Computed values

Formula	Space group	Theory	Single-crystal elastic constant C44 [GPa]	Isotropic Poisson ratio (VRH)	Polycrystalline longitudinal sound velocity [km/s]	Isotropic aggregate VS [km/s]	Elastic-constant Debye temperature TD [K]
tetragonal Hf₃ScTi₄Sb₄	I4mm	MACE-MPA-0 (machine-learned potential)	44.68	0.356	4.364	2.062	254.2
tetragonal V₇Pt	I4/mmm	MACE-MPA-0 (machine-learned potential)	58.24	0.366	5.917	2.721	382.8
MgZn4STe4	I-4	MACE-MPA-0 (machine-learned potential)	27.34	0.312	3.858	2.015	219.7
tetragonal ZrAgAl₂	P4/mmm	PET-MAD-S 1.6 (machine-learned potential)	70.19	0.265	5.337	3.018	384.2